Simulation summary

Within r²SCAN ΔSCF, an In atom (neighbours O at 2.10, 2.14, 2.18, 2.27, 2.32 and 2.39 Å; nearest metal In at 3.15 Å; 2.4 Å from the defect) at interstitial H (charge +1; as a hydroxyl; nearest metals In at 2.4 Å, In at 2.7 Å, In at 2.8 Å, In at 2.9 Å and In at 3.7 Å) in amorphous form of In2O3 (remark: not checked against measurements; a learned potential made the glass; without the cell's charged background, about 0.2 eV higher per unit of positive charge) is found to have a ΔBE(In 3d) relative to the In mean in the defect-free film of 0.62 eV.